DFT results

crystal; system; functional; remark; result
InGaZnO₄ (amorphous, low density, 4.75 g/cm³); "O atom (bonded to 3 In; 3.77 Å from the defect) at interstitial H (charge -1; as a hydroxyl; nearest metals Zn at 2.6 Å, In at 2.8 Å, In at 2.8 Å, Zn at 2.9 Å and Zn at 3.1 Å)"; r²SCAN; "such values missed their lab check; a learned potential made the glass; it may ionize in a larger cell; metals trap two of the electrons, and in HSE06 such forms are almost never as stable as charge +1"; "NQCC C_Q for ¹⁷O 6.08 MHz; quadrupolar asymmetry parameter ηQ 0.64"
a-In–Ga–Zn–O with cation ratio In:Ga:Zn = 1:3:2; "O atom (bonded to 3 Zn; to 1 Ga and 3 Zn without the defect; 3.46 Å from the defect) at an O vacancy (charge +2; the missing O was bonded to 1 In, 1 Ga and 1 Zn; nearest metals Zn at 2.4 Å, In at 2.9 Å, Ga at 3.2 Å, Ga at 3.3 Å and Ga at 3.4 Å)"; r²SCAN; "such values missed their lab check; a learned potential made the glass; the sign means little, as η is near 1"; "NQCC C_Q for ¹⁷O 2.89 MHz; quadrupolar asymmetry parameter ηQ 0.99"
a-In–Ga–Zn–O with cation ratio In:Ga:Zn = 1:3:6; O atom (bonded to 1 Ga and 2 Zn at 1.79 to 2.04 Å), quenched, defect-free, sample ID 3; r²SCAN; "such values missed their lab check; a learned potential made the glass"; "NQCC C_Q for ¹⁷O 4.56 MHz; quadrupolar asymmetry parameter ηQ 0.89"
a-In–Ga–Zn–O with cation ratio In:Ga:Zn = 1:1:4; O atom (bonded to 1 In and 3 Zn at 2.00 to 2.23 Å), quenched, defect-free, sample ID 1; r²SCAN; "such values missed their lab check; a learned potential made the glass"; "NQCC C_Q for ¹⁷O 3.49 MHz; quadrupolar asymmetry parameter ηQ 0.34"
a-In–Ga–Zn–O with cation ratio In:Ga:Zn = 5:1:3; O atom (bonded to 2 In, 1 Ga and 1 Zn at 1.86 to 2.26 Å), quenched, defect-free, sample ID 1; r2SCAN with semicore states; "such values missed their lab check; a learned potential made the glass"; NQCC C_Q for ¹⁷O 2.75 MHz
a-In–Ga–Zn–O with cation ratio In:Ga:Zn = 4:2:3; O atom (bonded to 2 In and 1 Ga at 1.84 to 2.18 Å), quenched, defect-free, sample ID 5; HSE06 on r2SCAN geometries; "such values missed their lab check; a learned potential made the glass"; NQCC C_Q for ¹⁷O 5.97 MHz
a-In–Ga–Zn–O with cation ratio In:Ga:Zn = 5:1:6; "O atom (bonded to 3 In and 1 Zn; 2.99 Å from the defect) at interstitial H (charge +1; as a hydroxyl; nearest metals Zn at 2.5 Å, In at 2.5 Å, Ga at 2.6 Å, Zn at 2.7 Å and Zn at 3.0 Å)"; r²SCAN; "such values missed their lab check; a learned potential made the glass; includes a lasting rearrangement of the glass"; "NQCC C_Q for ¹⁷O -2.19 MHz; quadrupolar asymmetry parameter ηQ 0.89"
a-InGaO (In:Ga = 1:1); O atom (bonded to 2 In and 2 Ga at 1.94 to 2.25 Å), quenched, defect-free, sample ID 2; r2SCAN with semicore states; "such values missed their lab check; a learned potential made the glass"; NQCC C_Q for ¹⁷O 2.37 MHz
a-In–Ga–Zn–O with cation ratio In:Ga:Zn = 1:2:1; O atom (bonded to 1 In, 1 Ga and 1 Zn at 1.82 to 2.12 Å), quenched, defect-free, sample ID 1; r2SCAN with semicore states; "such values missed their lab check; a learned potential made the glass"; NQCC C_Q for ¹⁷O 4.60 MHz
a-InZnO (In:Zn = 5:1); "O atom (bonded to 4 In; 3.89 Å from the defect) at interstitial H (charge -1; as a hydroxyl; nearest metals In at 2.7 Å, In at 2.8 Å, In at 2.8 Å, In at 2.8 Å and In at 2.9 Å)"; HSE06 on r2SCAN geometries; "such values missed their lab check; a learned potential made the glass; metals trap two of the electrons, and in HSE06 such forms are almost never as stable as charge +1; includes a lasting rearrangement of the glass; the sign means little, as η is near 1"; NQCC C_Q for ¹⁷O -1.90 MHz
a-In–Ga–Zn–O with cation ratio In:Ga:Zn = 2:1:1; "O atom (bonded to 4 In; 3.69 Å from the defect) at an O vacancy (charge 0; the missing O was bonded to 4 In; nearest metals In at 1.9 Å, In at 2.2 Å, In at 2.6 Å, In at 2.7 Å and Zn at 3.2 Å)"; LAK on r2SCAN geometries; "such values missed their lab check; a learned potential made the glass"; NQCC C_Q for ¹⁷O -1.24 MHz
amorphous Ga2O3; "O atom (bonded to 4 Ga; 3.60 Å from the defect) at interstitial H (charge -1; as H on metal; nearest metals Ga at 1.6 Å, Ga at 2.3 Å, Ga at 2.6 Å, Ga at 2.7 Å and Ga at 3.1 Å)"; r²SCAN; "such values missed their lab check; a learned potential made the glass; usually not the lowest form at this charge; includes a lasting rearrangement of the glass; the sign means little, as η is near 1"; "NQCC C_Q for ¹⁷O -3.05 MHz; quadrupolar asymmetry parameter ηQ 0.92"
a-In–Ga–Zn–O with cation ratio In:Ga:Zn = 10:1:1; O atom (bonded to 3 In and 1 Ga at 1.86 to 2.37 Å), quenched, defect-free, sample ID 3; LAK on r2SCAN geometries; "such values missed their lab check; a learned potential made the glass"; NQCC C_Q for ¹⁷O -2.94 MHz
a-In–Ga–Zn–O with cation ratio In:Ga:Zn = 4:1:1; "O atom (bonded to 1 In and 2 Ga; to 2 In and 2 Ga without the defect; 3.56 Å from the defect) at an O vacancy holding two H (charge 0; as two H on metals; the missing O was bonded to 3 In and 1 Ga; nearest metals In at 2.2 Å, In at 2.2 Å, In at 2.2 Å, Ga at 2.3 Å and In at 3.1 Å)"; HSE06 on r2SCAN geometries; "such values missed their lab check; a learned potential made the glass"; NQCC C_Q for ¹⁷O 4.59 MHz
a-In–Ga–Zn–O with cation ratio In:Ga:Zn = 3:1:2; "O atom (bonded to 2 In and 2 Zn; 2.69 Å from the defect) at an O vacancy holding one H (charge -1; as H on metal; the missing O was bonded to 3 In and 1 Zn; nearest metals Zn at 1.7 Å, In at 2.1 Å, In at 2.4 Å, In at 2.5 Å and In at 3.5 Å)"; r²SCAN; "such values missed their lab check; a learned potential made the glass; it may ionize in a larger cell; metals trap two of the electrons, and in HSE06 such forms are almost never as stable as charge +1"; "NQCC C_Q for ¹⁷O 4.37 MHz; quadrupolar asymmetry parameter ηQ 0.21"
amorphous In-Ga-Zn oxide (In:Ga:Zn = 1:1:2); O atom (bonded to 2 In, 1 Ga and 1 Zn at 1.90 to 2.27 Å), defect-free, quenched sample 5; LAK on r2SCAN geometries; "such values missed their lab check; a learned potential made the glass"; NQCC C_Q for ¹⁷O 2.74 MHz